Compound & Space group & Case & Functional & Remark & Result \\
\hline
cyclo[C(CC)CHCHC(CH)CHCH] adsorbed on Ru(0001) & - & - & r²SCAN+rVV10//rev-vdW-DF2 & the same calculation in rev-vdW-DF2 missed its lab check & formation energy relative to CH4(g) and H2(g) 9.56 eV \\
wurtzite ZnO & P63mc & N on O's site next to a vacancy of O, charge 0, spin 1/2, about Cs symmetry, nucleus: Zn with 3 O at 1.93 to 1.98 Å, 3.37 Å from the atom with the most spin & DD-PBE0 on HSE06 geometries & this charge is never the stable one & eQV_zz/h (⁶⁷Zn) 40.6 MHz; atomic spin population (Voronoi partitioning) 0.134 electrons \\